Task: estimate the r2SCAN+rVV10 result for AgCrTe4 (silver chromium telluride) (P2/m, #10).
Answer: magnetization M 0.0 μ_B/atom

Q: What does r2SCAN+rVV10 give for Ca4PuSe5 (I4/mmm)?
A: The Ca–Se nearest-neighbor distance is 2.95 Å and the Pu–Se nearest-neighbor distance is 2.95 Å.

Task: estimate the r²SCAN result for La2Co2Ni (C2/m).
Answer: principal component of the electric field gradient at the cobalt site -2.93 ×10²¹ V/m², asymmetry parameter of the electric field gradient at Co 0.88, unsigned quadrupole coupling constant (QCC) of Co 29.8 MHz and max. NQR freq. (Co) 5.86 MHz

Q: What does HSE06 give for TlErSnCl6 (thallium erbium tin chloride) (P312, #149) (remark: 4f levels left out)?
A: The theoretical smallest valence-to-conduction band separation at the same k-point is 4.54 eV.